Computed values

At the r2SCAN meta-GGA level, tetragonal Mg5AuZn2 intermetallic (I4/mcm, tetragonal) shows an average Bader volume of Mg of 7.6 Å³, an average Bader volume of Au of 48.7 Å³ and an average Bader volume of Zn of 32.9 Å³.
According to r²SCAN + SOC, tetragonal barium titanium oxide (Ba3Ti2O7) (I4/mmm, tetragonal) has a valence-band spin splitting of 0.00 meV, a valence-band spin-splitting strength αv of 0.00 eV Å, a conduction-band spin splitting of 0.00 meV and a spin-splitting coefficient α for conduction electrons of 0.00 eV Å.
According to r2SCAN meta-GGA, monoclinic Ag2Ga5Al5 intermetallic (C2/m, monoclinic) (remark: elastically unstable) has a ρ of 5.49 g/cm^3.
According to r2SCAN meta-GGA, orthorhombic Y3ScSi2C (Immm, orthorhombic) has a solar absorptance of an opaque sample of 54 %, a luminous transmittance of a 10 nm thick film of 27 %, a hyperbolic bandwidth of 0.00 eV and an interband ε2 averaged over 800–2500 nm of 18.
According to r²SCAN+rVV10, hexagonal PtIn6Bi2 intermetallic (P-62m, hexagonal) has an imaginary part of the interband dielectric function at 0.5 eV of 104, an imaginary part of the interband dielectric function at 0.75 eV of 72, an imaginary part of the interband dielectric function at 1 eV of 66, an imaginary part of the interband dielectric function at 1.25 eV of 63, an imaginary part of the interband dielectric function at 1.5 eV of 47 and an imaginary part of the interband dielectric function at 2 eV of 30.
According to r2SCAN meta-GGA, tetragonal yttrium iridium zinc germanide (Y2Ir4ZnGe3) (P-4m2, tetragonal) has a minimum Ir–Ge interatomic distance of 2.40 Å, a minimum Ir–Zn interatomic distance of 2.50 Å and a minimum Y–Ir interatomic distance of 3.16 Å.
At the r2SCAN meta-GGA level, tetragonal Nb6RhPd intermetallic (I4/mmm, tetragonal) shows a reflectance at 450 nm of 59 %, a reflectance at 550 nm of 69 %, a reflectance at 633 nm of 68 % and a reflectance at 650 nm of 67 %.
According to r2SCAN meta-GGA, rhombohedral BaIr6Ga12 intermetallic (R-3m, rhombohedral) has a minimum Ir–Ga interatomic distance of 2.50 Å and a minimum Ba–Ga interatomic distance of 3.34 Å.
At the r2SCAN meta-GGA level, orthorhombic MgNiIr intermetallic (Imma, orthorhombic) shows a L* of 86, an a* value of 0.00, a CIELAB b* of 4 and a CIE 1976 a,b chroma of 4.
At the r2SCAN meta-GGA level, orthorhombic Nb2VRu5 intermetallic (Pbam, orthorhombic) shows a minimum V–Ru interatomic distance of 2.48 Å and a minimum Nb–Ru interatomic distance of 2.60 Å.
According to r2SCAN meta-GGA, orthorhombic CaAu10Zn2 intermetallic (Fmmm, orthorhombic) has an imaginary part of the interband dielectric function at 0.5 eV of 126, an imaginary part of the interband dielectric function at 0.75 eV of 66, an imaginary part of the interband dielectric function at 1 eV of 43, an imaginary part of the interband dielectric function at 1.25 eV of 34, an imaginary part of the interband dielectric function at 1.5 eV of 21 and an imaginary part of the interband dielectric function at 2 eV of 10.
According to r2SCAN meta-GGA, cubic double perovskite Sr2ZnMoO6 has a C11 of 234 GPa, a C12 of 111 GPa and a C44 of 81.1 GPa.